First-principles data

Formula	Case	Functional	Remark	Result
O vacancy decorated with NH near the interface of amorphous HfO2 on amorphous In2O3	2.0 Å into the amorphous HfO2 from interface 1	HISS	one site in one model; a lower state of another sort isn't counted; a lower structure may be missing; the passivant doesn't stay bonded at the defect; the defect moves or rebonds away from this site; a nearby site is lower; not checked against measurements	binding energy relative to an isolated NH radical (positive if bound) with the Fermi level at the valence band maximum of amorphous In2O3 10.57 eV; energy gained on binding a free NH radical with the Fermi energy at midgap in amorphous In2O3 4.65 eV
O vacancy decorated with NH near the interface of amorphous Al2O3 on amorphous InGaZnO4	1.5 Å into the amorphous InGaZnO4 from interface 1	HISS	one site in one model; a nearby site is lower; a lower state of another sort isn't counted; a lower structure may be missing; the passivant doesn't stay bonded at the defect; includes a wider rearrangement of the stack; an unsure charge correction; not checked against measurements	binding energy relative to an isolated NH radical (positive if bound) with the Fermi level at the valence band maximum of amorphous InGaZnO4 12.28 eV; energy gained on binding a free NH radical with the Fermi energy at midgap in amorphous InGaZnO4 5.17 eV